formula	case	method	remark	⁶⁷Zn NMR quadrupolar coupling parameter C_Q [MHz]
amorphous In-Zn mixed oxide with a molar In-to-Zn ratio of 1:1	Zn atom (bonded to 4 O; 2.61 Å from the defect) at interstitial H (charge -1; as H on metal; nearest metals In at 1.8 Å, Zn at 2.6 Å, In at 3.1 Å, Zn at 3.1 Å and Zn at 3.1 Å)	HSE06 on r²SCAN geometries	such values missed their lab check; a learned potential made the glass; usually not the lowest form at this charge	-24.6